{"compound": "FeCoNi3Pt3", "space_group": "No. 12", "method": "DFT (r2SCAN)", "average bond length from Pt to its 12 closest atoms [angstrom]": 2.632, "average bond length from Ni to its 12 closest atoms [angstrom]": 2.632}
{"compound": "HfAsO4F", "space_group": "No. 12", "system": "neutral point defect As(i), 28-atom simulation cell, with respect to the elemental phases", "method": "r2SCAN+D3(BJ)", "remark": "doubtful: it includes the strain energy of another functional's geometry", "defect formation energy [eV]": 2.36}
{"compound": "orthorhombic SiS2", "system": "point defect Ir(Si), 1 out of 16", "method": "DFT (LDA)", "remark": "doubtful: it includes the strain energy of another functional's geometry", "ΔE_sub [eV]": 3.47}
{"compound": "BaCaSi(010) slab", "space_group": "No. 62", "system": "10.0 Å thick film", "method": "DFT (r2SCAN)", "surface formation energy [J/m^2]": 0.69}
{"compound": "TaVPt6", "space_group": "No. 123", "system": "neutral point defect Ta(Pt) (next to 8 Pt and 4 V), 32-atom simulation cell, with respect to the elemental phases", "method": "MACE-MPA-0 (machine-learned potential)", "defect formation energy [eV]": -0.68}
{"compound": "La3CrAlS7", "space_group": "No. 173", "system": "point defect Cl(S) (site 1 of 3), 1 out of 14", "method": "hybrid DFT (HSE06)", "remark": "doubtful: it includes the strain energy of another functional's geometry", "ΔE_sub [eV]": 0.90}
{"compound": "Ti2Ni3Si4", "space_group": "P-3m1", "method": "PET-OMat-S (machine-learned potential)", "ΔH_f [eV per atom]": -0.38}
{"compound": "Ag3NbSe3Te", "space_group": "R3m", "method": "hybrid DFT (HSE06)", "computed bandgap [eV]": 2.05}